Within PBEsol+DMFT, tetragonal Cr1 P1 Pd5 (space group No. 123) is found to have a largest local d moment surviving at long times in the paramagnet of 4.213 μB and a max. d-shell μ$_{inst}$ of 4.323 μB.
MoSTe (space group P-6m2) was studied in PBEsol+DMFT, where its largest local d moment surviving at long times in the paramagnet equals 0.092 μB and its max. d-shell μ$_{inst}$ equals 1.767 μB.
Within PBEsol+DMFT, neutral $\mathrm{V_{Al}}$ in hexagonal Al1 Fe3 Y2 (space group No. 194) (36-atom host supercell) is found to have a largest local d moment surviving at long times in the paramagnet of 1.415 μB and a max. d-shell μ$_{inst}$ of 2.188 μB.
the tetragonal Hf1 N5 V1 Zr3 (110) surface (space group No. 107) (9.0 Å thick) was studied in PBEsol+DMFT (remark: not the ground state), where its largest local d moment surviving at long times in the paramagnet equals 2.459 μB and its max. d-shell μ$_{inst}$ equals 2.717 μB.
rhombohedral Cu1 In4 Mn1 Se8 (space group No. 160) was studied in PBEsol+DMFT, where its largest local d moment surviving at long times in the paramagnet equals 4.001 μB and its max. d-shell μ$_{inst}$ equals 4.112 μB.
rhombohedral TiTe$_2$ (titanium ditelluride) (space group No. 166) was studied in PBEsol+DMFT, where its largest local d moment surviving at long times in the paramagnet equals 0.115 μB, its max. d-shell μ$_{inst}$ equals 1.536 μB and its mass enhancement m*/m equals 1.154.
A substitutional vanadium impurity at the Mo site in 2H-molybdenum diselenide (space group No. 194) (12.5% V-doped) was studied in PBEsol+DMFT, where its largest local d moment surviving at long times in the paramagnet equals 0.231 μB and its max. d-shell μ$_{inst}$ equals 1.812 μB.
the tetragonal Ag1 S8 V4 (001) surface (space group No. 119) (4.8 Å thick) was studied in PBEsol+DMFT, where its largest local d moment surviving at long times in the paramagnet equals 1.100 μB, its max. d-shell μ$_{inst}$ equals 2.005 μB and its mass enhancement m*/m equals 2.201.
VAu3 (space group Pmmn) was studied in PBEsol+DMFT, where its largest local d moment surviving at long times in the paramagnet equals 2.722 μB and its max. d-shell μ$_{inst}$ equals 3.066 μB.
Within PBEsol+DMFT, the (10-10) surface of La3CrAl3Ge2 (space group P-62m) (12.4 Å film) is found to have a largest local d moment surviving at long times in the paramagnet of 3.640 μB and a max. d-shell μ$_{inst}$ of 3.846 μB.
Within PBEsol+DMFT, orthorhombic Al1 Mn5 (space group No. 65) is found to have a largest local d moment surviving at long times in the paramagnet of 2.649 μB and a max. d-shell μ$_{inst}$ of 3.041 μB.
cubic Fe1 Ir3 (space group No. 221) was studied in PBEsol+DMFT, where its largest local d moment surviving at long times in the paramagnet equals 0.779 μB and its max. d-shell μ$_{inst}$ equals 2.019 μB.
Nb substituting for In in zinc-blende InAs (space group F-43m) (6.25% Nb) was studied in PBEsol+DMFT, where its largest local d moment surviving at long times in the paramagnet equals 1.747 μB and its max. d-shell μ$_{inst}$ equals 2.257 μB.
monoclinic Al1 Cd11 Fe2 (space group No. 8) was studied in PBEsol+DMFT, where its largest local d moment surviving at long times in the paramagnet equals 1.987 μB, its max. d-shell μ$_{inst}$ equals 2.318 μB and its mass enhancement m*/m equals 3.818.
Within PBEsol+DMFT, monoclinic Cu1 Rh1 Se4 (space group No. 10) is found to have a largest local d moment surviving at long times in the paramagnet of 0.029 μB, a max. d-shell μ$_{inst}$ of 1.197 μB and a mass enhancement m*/m of 1.025.
Within PBEsol+DMFT, $\mathrm{Os_{Fe}}$ (site 2 of 4) in cubic Fe13 Ge3 (space group No. 221) (1/26 substitution) is found to have a largest local d moment surviving at long times in the paramagnet of 2.412 μB and a max. d-shell μ$_{inst}$ of 2.644 μB.
A neutral La vacancy (next to 3 Rh) in La8Rh3Co (space group R-3m) (24-atom cell) was studied in PBEsol+DMFT, where its largest local d moment surviving at long times in the paramagnet equals 0.029 μB and its max. d-shell μ$_{inst}$ equals 1.404 μB.
monoclinic Fe2 N1 S3 (space group No. 6) was studied in PBEsol+DMFT, where its largest local d moment surviving at long times in the paramagnet equals 0.985 μB, its max. d-shell μ$_{inst}$ equals 1.763 μB and its mass enhancement m*/m equals 4.067.
Within PBEsol+DMFT, Cr3Ir (space group Pm-3n) is found to have a largest local d moment surviving at long times in the paramagnet of 0.452 μB, a max. d-shell μ$_{inst}$ of 2.053 μB and a mass enhancement m*/m of 1.428.
$\mathrm{Ag_{Mg}}$ in cubic Mg1 Ni4 Sb1 (space group No. 216) (1/4 substitution) was studied in PBEsol+DMFT, where its largest local d moment surviving at long times in the paramagnet equals 0.156 μB and its max. d-shell μ$_{inst}$ equals 0.991 μB.
Within PBEsol+DMFT, neutral $\mathrm{H_{i}}$ in orthorhombic calcium ferrate(IV) (40-atom host supercell) is found to have a largest local d moment surviving at long times in the paramagnet of 4.049 μB and a max. d-shell μ$_{inst}$ of 4.167 μB.
Within PBEsol+DMFT, a film with its surfaces parallel to the (100) planes of Mn1 Pd1 Si2 Y1 (thickness ~8 Å, Fe replacing the outermost Mn atoms) is found to have a largest local d moment surviving at long times in the paramagnet of 2.283 μB and a max. d-shell μ$_{inst}$ of 2.823 μB.
monoclinic NbOI$_3$ (niobium oxytriiodide) (space group No. 5) was studied in PBEsol+DMFT, where its largest local d moment surviving at long times in the paramagnet equals 0.015 μB and its max. d-shell μ$_{inst}$ equals 1.564 μB.
cubic Fe1 Mn2 Sn1 (space group No. 216) was studied in PBEsol+DMFT, where its largest local d moment surviving at long times in the paramagnet equals 3.466 μB and its max. d-shell μ$_{inst}$ equals 3.638 μB.